Formula  Case  Method  Remark  Result
pristine wurtzite ZnO(10-10)  C atom (in C5HF6O2; bonded to H and 2 C) of reacted hexafluoroacetylacetone (enol) (split into C5HF6O2 (on Zn) and H (on O)), coverage 0.75 × 10¹⁴ cm⁻²  PBEsol ΔSCF on r2SCAN+rVV10 geometries  not checked against measurements; other products may be lower  core-level C 1s binding-energy shift (relative to C bonded to H and 2 C in gaseous Hhfac) -1.94 eV
hydroxyl-covered monoclinic HfO2(-111) with OH densities of 2.3 nm⁻² (terminal) and 2.3 nm⁻² (bridging)  C atom (bonded to 3 H and C; one of 4 alike) of intact adsorbed SiH3(NiPr2), coverage 0.76 × 10¹⁴ cm⁻²  r2SCAN ΔSCF on r2SCAN+rVV10 geometries  not checked against measurements  core-level C 1s binding-energy shift (relative to C bonded to 3 H and C in gaseous SiH3(NiPr2)) -0.77 eV; initial-state part of the C 1s shift (relative to C bonded to 3 H and C in gaseous SiH3(NiPr2)) 0.10 eV
bare β-Si3N4(0001)  C atom (in C8H12Pt; bonded to H and 2 C, and to Si of the surface) of reacted Pt(MeCp)Me3 (split into C9H15Pt (on N and Si) and H (on N)), coverage 0.67 per nm²  HSE06 ΔSCF on r2SCAN+rVV10 geometries  not checked against measurements; the surface is metastable, as it has a lower form; other products may be lower  core-level C 1s binding-energy shift (relative to C bonded to H, 2 C and Pt in gaseous Pt(MeCp)Me3, a mean over 2 such atoms) -0.42 eV
bare Mo(110) surface  C atom (in C4H11NSi; bonded to 2 H, N and C, and to Mo of the surface) of reacted SiH3(NEt2) (split into C4H11NSi (on Mo) and 2 × H (on Mo)), coverage 0.89 × 10¹⁴ cm⁻²  RPBE ΔSCF on r2SCAN+rVV10 geometries  not checked against measurements; other products may be lower  core-level C 1s binding-energy shift (relative to C bonded to 2 H, N and C in gaseous SiH3(NEt2), after adding the adsorbate-free surface's work function) -0.87 eV
α-cristobalite SiO2(101) with 4.9 single silanols per nm²  C atom (in a molecule with no bond to the surface; bonded to 3 H and N; one of 3 alike) of intact adsorbed AlH3(NMe3), coverage 0.61 per nm²  r2SCAN ΔSCF on r2SCAN+rVV10 geometries  not checked against measurements  core-level C 1s binding-energy shift (relative to C bonded to 3 H and N in gaseous AlH3(NMe3)) -0.03 eV; initial-state part of the C 1s shift (relative to C bonded to 3 H and N in gaseous AlH3(NMe3)) 0.58 eV; final-state (screening) part of the C 1s shift (relative to C bonded to 3 H and N in gaseous AlH3(NMe3)) -0.61 eV
fluorinated anatase TiO2(101) slab with F densities of 5.2 nm⁻² (terminal) and 5.2 nm⁻² (bridging)  C atom (bonded to H and 2 C) of intact adsorbed acetylacetone (enol), coverage 0.86 × 10¹⁴ cm⁻²  HSE06 ΔSCF on r2SCAN+rVV10 geometries  not checked against measurements; a bond of the surface opens  core-level C 1s binding-energy shift (relative to C bonded to H and 2 C in gaseous Hacac) 1.31 eV
bare W(110)  C atom (in CO; bonded to O, and to 4 W of the surface) of the adsorbed product of the step Co(C5H5)(CO)* → Co(C5H5)* + CO* (earlier: CoCp(CO)2 dissociates at its bond to CO), coverage 0.88 per nm²  RPBE ΔSCF on r2SCAN+rVV10 geometries  not checked against measurements; the product may have lower forms  core-level C 1s binding-energy shift (relative to C bonded to O and Co in gaseous CoCp(CO)2, after adding the adsorbate-free surface's work function) -3.14 eV
clean Ge(100)-p(2×2) with buckled dimers  C atom (bonded to 3 H and Si; one of 6 alike) of intact adsorbed SiMe3(NHSiMe3), coverage 0.78 × 10¹⁴ cm⁻²  r2SCAN ΔSCF on r2SCAN+rVV10 geometries  not checked against measurements  core-level C 1s binding-energy shift (relative to C bonded to 3 H and Si in gaseous SiMe3(NHSiMe3)) -0.13 eV; initial-state part of the C 1s shift (relative to C bonded to 3 H and Si in gaseous SiMe3(NHSiMe3)) 1.30 eV; final-state (screening) part of the C 1s shift (relative to C bonded to 3 H and Si in gaseous SiMe3(NHSiMe3)) -1.43 eV
H-covered Ru(0001) (θ = 1 ML, fcc sites)  C atom (in C12H33HfN4, which has no bond to the surface; bonded to 2 H, N and C; C-N 1.50 Å, C-C 1.51 Å; one of 3 alike) of reacted Hf(NEtMe)4 (turned into C12H33HfN4 (with H from the slab, with no bond to the surface)), coverage 0.63 × 10¹⁴ cm⁻²  PBEsol ΔSCF on r2SCAN+rVV10 geometries  not checked against measurements; other products may be lower; the hole is probably overscreened in this small cell  core-level C 1s binding-energy shift (relative to C bonded to 2 H, N and C in gaseous Hf(NEtMe)4, after adding the adsorbate-free surface's work function) 0.75 eV
hydroxyl-terminated hexagonal La2O3(0001) with a surface OH density of 10.0 nm⁻²  C atom (in C9H24N3Zr; bonded to 3 H and C; one of 3 alike) of the adsorbed product of the step O-H* + Zr(NEtMe)4 → O-Zr(NEtMe)3* + HNEtMe, coverage 0.83 × 10¹⁴ cm⁻²  r2SCAN ΔSCF on r2SCAN+rVV10 geometries  not checked against measurements; one of several forms of this termination; the surface is metastable, as it has a lower form; the product may have lower forms; a little less sure, as it converged slowly  core-level C 1s binding-energy shift (relative to C bonded to 3 H and C in gaseous Zr(NEtMe)4) -1.25 eV; final-state (screening) part of the C 1s shift (relative to C bonded to 3 H and C in gaseous Zr(NEtMe)4) -0.83 eV
bare Ta(110) surface  C atom (in C6H18N3Ti; bonded to 3 H and N; C-N 1.47 Å; one of 5 alike) of the adsorbed product of the step Ti(NMe2)4 → Ti(NMe2)3* + NMe2*, coverage 0.81 × 10¹⁴ cm⁻²  PBEsol ΔSCF on r2SCAN+rVV10 geometries  not checked against measurements; the product may have lower forms  core-level C 1s binding-energy shift (relative to C bonded to 3 H and N in gaseous Ti(NMe2)4, a mean over 8 such atoms, after adding the adsorbate-free surface's work function) -0.38 eV
F-covered AlN(0001) (3 F per 4 topmost Al)  C atom (bonded to 3 H and C; C-C 1.57 Å) of intact adsorbed ZnEt2, coverage 1.00 × 10¹⁴ cm⁻²  HSE06 ΔSCF on r2SCAN+rVV10 geometries  not checked against measurements; the slab has an unscreened polarization field; at best metastable, as a reacted form is lower; a bond of the surface opens  core-level C 1s binding-energy shift (relative to C bonded to 3 H and C in gaseous ZnEt2) 0.78 eV
clean Si-Co-Si trilayer-terminated CoSi2(111)  C atom (bonded to 2 H and 2 C; one of 2 alike) of intact adsorbed BuSH, coverage 0.91 × 10¹⁴ cm⁻²  r2SCAN ΔSCF on r2SCAN+rVV10 geometries  not checked against measurements; the hole is probably overscreened in this small cell  core-level C 1s binding-energy shift (relative to C bonded to 2 H and 2 C in gaseous BuSH, the lower in binding energy of 2 such, after adding the adsorbate-free surface's work function) -0.66 eV; initial-state part of the C 1s shift (relative to C bonded to 2 H and 2 C in gaseous BuSH, the lower in binding energy of 2 such, after adding the adsorbate-free surface's work function) 0.86 eV; final-state (screening) part of the C 1s shift (relative to C bonded to 2 H and 2 C in gaseous BuSH, the lower in binding energy of 2 such, after adding the adsorbate-free surface's work function) -1.52 eV
bare TiN(100)  C atom (in C2H6In; bonded to 3 H and In; one of 2 alike) of the adsorbed product of the step InMe3 → InMe2* + Me*, coverage 0.86 per nm²  r2SCAN ΔSCF on r2SCAN+rVV10 geometries  not checked against measurements; the product may have lower forms  core-level C 1s binding-energy shift (relative to C bonded to 3 H and In in gaseous InMe3, after adding the adsorbate-free surface's work function) -2.89 eV; initial-state part of the C 1s shift (relative to C bonded to 3 H and In in gaseous InMe3, after adding the adsorbate-free surface's work function) -0.64 eV; final-state (screening) part of the C 1s shift (relative to C bonded to 3 H and In in gaseous InMe3, after adding the adsorbate-free surface's work function) -2.25 eV
bare Cu(111) surface  C atom (in C2H6Al; bonded to 3 H and Al; one of 2 alike) of the adsorbed product of the step AlHMe2 → AlMe2* + H*, coverage 1.14 × 10¹⁴ cm⁻²  PBEsol ΔSCF on r2SCAN+rVV10 geometries  not checked against measurements; the product may have lower forms  core-level C 1s binding-energy shift (relative to C bonded to 3 H and Al in gaseous AlHMe2, after adding the adsorbate-free surface's work function) -1.75 eV
bare InP(110)  C atom (in C2H6N; bonded to 3 H and N; one of 2 alike) of the adsorbed product of the step Ti(NMe2)4 → Ti(NMe2)3* + NMe2*, coverage 0.68 per nm²  r2SCAN ΔSCF on r2SCAN+rVV10 geometries  not checked against measurements; the product may have lower forms  core-level C 1s binding-energy shift (relative to C bonded to 3 H and N in gaseous Ti(NMe2)4, a mean over 8 such atoms) -1.12 eV; initial-state part of the C 1s shift (relative to C bonded to 3 H and N in gaseous Ti(NMe2)4, a mean over 8 such atoms) 0.31 eV; final-state (screening) part of the C 1s shift (relative to C bonded to 3 H and N in gaseous Ti(NMe2)4, a mean over 8 such atoms) -1.43 eV